{"compound": "a-SiO2 with an OH site density of 4.1 sites/nm²", "system": "tricarbonyl(trimethylenemethane)ruthenium adsorbed on a full inhibitor layer of CF3COOH (bound by CF3COOH + OH* → C2O2F3* + H2O; 3.4 per nm²), less one molecule per cell,, 1.45 nm² surface unit cell", "method": "r2SCAN+rVV10", "remark": "not checked against measurements; one patch of a glass that a learned potential made; the slab has a lower form", "molecular adsorption energy (negative if bound) [eV]": -0.65}